Ga(SeO4)F (C2/c)
functional: a calculation of effective masses (r2SCAN on HSE06's structure, without spin-orbit coupling)
abs(E$_{c}$↑ − E$_{c}$↓): 0.00 eV
energy of the next band above the CBM at the same k-point, relative to the CBM: 1.59 eV
minimum energy spacing between the highest and second-highest valence bands near the band edge: 0.18 eV
effective hole mass m$_{h}$* along the direction of smallest mass: 2.19 m₀
hole effective mass in the heaviest direction: 6.69 m₀
magnitude of the exchange splitting of the valence band edge: 0.00 eV

AlHTe (Pbca)
functional: a calculation of effective masses (r2SCAN on HSE06+D3's structure, without spin-orbit coupling)
abs(E$_{c}$↑ − E$_{c}$↓): 0.00 eV
energy of the next band above the CBM at the same k-point, relative to the CBM: 0.35 eV
minimum energy spacing between the highest and second-highest valence bands near the band edge: 0.00 eV
effective hole mass m$_{h}$* along the direction of smallest mass: 0.78 m₀
hole effective mass in the heaviest direction: 1.21 m₀
magnitude of the exchange splitting of the valence band edge: 0.00 eV

SiP$_{2}$O$_{7}$ (P6$_{3}$/m, No. 176)
functional: a calculation of effective masses (r2SCAN on HSE06's structure, without spin-orbit coupling)
abs(E$_{c}$↑ − E$_{c}$↓): 0.00 eV
energy of the next band above the CBM at the same k-point, relative to the CBM: 1.33 eV
minimum energy spacing between the highest and second-highest valence bands near the band edge: 0.00 eV
effective hole mass m$_{h}$* along the direction of smallest mass: 1.56 m₀
hole effective mass in the heaviest direction: 4.84 m₀
magnitude of the exchange splitting of the valence band edge: 0.00 eV

Lu2Sn2O7 (Fd-3m)
functional: a calculation of effective masses (r2SCAN on HSE06's structure, without spin-orbit coupling)
abs(E$_{c}$↑ − E$_{c}$↓): 0.00 eV
energy of the next band above the CBM at the same k-point, relative to the CBM: 2.05 eV
minimum energy spacing between the highest and second-highest valence bands near the band edge: 0.00 eV
effective hole mass m$_{h}$* along the direction of smallest mass: 1.89 m₀
hole effective mass in the heaviest direction: 1.89 m₀
magnitude of the exchange splitting of the valence band edge: 0.00 eV

HfAs$_{2}$O$_{7}$ (P6$_{3}$/m, No. 176)
functional: a calculation of effective masses (r2SCAN on HSE06's structure, without spin-orbit coupling)
abs(E$_{c}$↑ − E$_{c}$↓): 0.00 eV
energy of the next band above the CBM at the same k-point, relative to the CBM: 1.11 eV
minimum energy spacing between the highest and second-highest valence bands near the band edge: 0.00 eV
effective hole mass m$_{h}$* along the direction of smallest mass: 4.55 m₀
hole effective mass in the heaviest direction: 9.09 m₀
magnitude of the exchange splitting of the valence band edge: 0.00 eV

Li2InGeO3N (Pmn21)
functional: a calculation of effective masses (r2SCAN on HSE06's structure, without spin-orbit coupling)
abs(E$_{c}$↑ − E$_{c}$↓): 0.00 eV
energy of the next band above the CBM at the same k-point, relative to the CBM: 2.12 eV
minimum energy spacing between the highest and second-highest valence bands near the band edge: 0.00 eV
effective hole mass m$_{h}$* along the direction of smallest mass: 1.53 m₀
hole effective mass in the heaviest direction: 28.21 m₀
magnitude of the exchange splitting of the valence band edge: 0.00 eV

zirconium tin oxide (Zr$_{3}$SnO$_{8}$) (P1, No. 1)
functional: a calculation of effective masses (r2SCAN on HSE06's structure, without spin-orbit coupling)
abs(E$_{c}$↑ − E$_{c}$↓): 0.00 eV
energy of the next band above the CBM at the same k-point, relative to the CBM: 0.81 eV
minimum energy spacing between the highest and second-highest valence bands near the band edge: 0.04 eV
effective hole mass m$_{h}$* along the direction of smallest mass: 1.60 m₀
hole effective mass in the heaviest direction: 19.19 m₀
magnitude of the exchange splitting of the valence band edge: 0.00 eV

Ca$_{2}$H$_{2}$O (P-3m1, No. 164)
functional: a calculation of effective masses (r2SCAN on HSE06's structure, without spin-orbit coupling)
abs(E$_{c}$↑ − E$_{c}$↓): 0.00 eV
energy of the next band above the CBM at the same k-point, relative to the CBM: 3.24 eV
minimum energy spacing between the highest and second-highest valence bands near the band edge: 2.03 eV
effective hole mass m$_{h}$* along the direction of smallest mass: 0.51 m₀
hole effective mass in the heaviest direction: 0.75 m₀
magnitude of the exchange splitting of the valence band edge: 0.00 eV

lead hafnium oxide (PbHf$_{3}$O$_{8}$) (P-4m2, No. 115)
functional: a calculation of effective masses (r2SCAN on HSE06's structure, without spin-orbit coupling)
abs(E$_{c}$↑ − E$_{c}$↓): 0.00 eV
energy of the next band above the CBM at the same k-point, relative to the CBM: 2.78 eV
minimum energy spacing between the highest and second-highest valence bands near the band edge: 0.03 eV
effective hole mass m$_{h}$* along the direction of smallest mass: 1.74 m₀
hole effective mass in the heaviest direction: 8.56 m₀
magnitude of the exchange splitting of the valence band edge: 0.00 eV

Ge$_{2}$ON$_{2}$ (Cmc2$_{1}$, No. 36)
functional: a calculation of effective masses (r2SCAN on HSE06's structure, without spin-orbit coupling)
abs(E$_{c}$↑ − E$_{c}$↓): 0.00 eV
energy of the next band above the CBM at the same k-point, relative to the CBM: 2.13 eV
minimum energy spacing between the highest and second-highest valence bands near the band edge: 0.00 eV
effective hole mass m$_{h}$* along the direction of smallest mass: 1.57 m₀
hole effective mass in the heaviest direction: 14.29 m₀
magnitude of the exchange splitting of the valence band edge: 0.00 eV

GaZn$_{2}$PN$_{4}$ (Pmn2$_{1}$, No. 31)
functional: a calculation of effective masses (r2SCAN on HSE06's structure, without spin-orbit coupling)
abs(E$_{c}$↑ − E$_{c}$↓): 0.00 eV
energy of the next band above the CBM at the same k-point, relative to the CBM: 1.88 eV
minimum energy spacing between the highest and second-highest valence bands near the band edge: 0.27 eV
effective hole mass m$_{h}$* along the direction of smallest mass: 0.53 m₀
hole effective mass in the heaviest direction: 3.70 m₀
magnitude of the exchange splitting of the valence band edge: 0.00 eV

Zn5BeSe4Br4 (Cmm2)
functional: a calculation of effective masses (r2SCAN on HSE06's structure, without spin-orbit coupling)
abs(E$_{c}$↑ − E$_{c}$↓): 0.00 eV
energy of the next band above the CBM at the same k-point, relative to the CBM: 1.23 eV
minimum energy spacing between the highest and second-highest valence bands near the band edge: 0.04 eV
effective hole mass m$_{h}$* along the direction of smallest mass: 0.34 m₀
magnitude of the exchange splitting of the valence band edge: 0.00 eV
separation ΔE between the top valence band and the next lower band at the hole band edge: 0.13 eV